Computed values

## WB3As5 (space group P63mc), temperature: 300
r²SCAN results
lattice thermal conductivity in its best direction at 300 K by the Boltzmann equation in r2SCAN: 109.53 W/(m K)
mean lattice thermal conductivity with one isotope of each element at 300 K by the Boltzmann equation in r2SCAN: 84.95 W/(m K)
share of the heat-carrying phonons' scattering that is by four-phonon collisions at 300 K by the Boltzmann equation in r2SCAN: 6.0 %
free path beyond which half of the heat is carried at 300 K by the Boltzmann equation in r2SCAN: 203.5 nm
lattice thermal conductivity along a at 300 K by the Boltzmann equation in r2SCAN: 109.53 W/(m K)
lattice thermal conductivity along b at 300 K by the Boltzmann equation in r2SCAN: 109.53 W/(m K)

## Be2GeTe3 (space group R3m)
r2SCAN+rVV10 results
shear modulus: 36 GPa
Young's modulus: 89 GPa

## ZrWRe2N6 (space group C2), temperature: 300
r²SCAN results
share of the heat-carrying phonons' scattering that is by four-phonon collisions at 300 K by the Boltzmann equation in r2SCAN: 1.7 %
free path beyond which half of the heat is carried at 300 K by the Boltzmann equation in r2SCAN: 136.5 nm

## In3AsP2 (space group Imm2), wavelength: 670, thickness: 2000, diameter: 20, bias: 3, gap: HSE06, bands: semilocal, shift: 0.55
AMSET (on r2SCAN's bands) results
remark: with an input set by hand
mobility of electrons in the photodiode: 4984.4 cm²/(V s)
mobility of holes in the photodiode: 168.3 cm²/(V s)

## AgHgZnInSeS3 (space group P2221)
r²SCAN results
shear modulus: 19 GPa
Young's modulus: 51 GPa

## CaAgI3 (space group R-3)
r²SCAN results
calculated band gap: 3.31 eV

## HfTi5N6 (space group C2/m)
r²SCAN results
shear modulus: 188 GPa
Young's modulus: 462 GPa

## Ti3Nb2C3N2 (space group R-3m)
r²SCAN results
formation energy: -1.23 eV per atom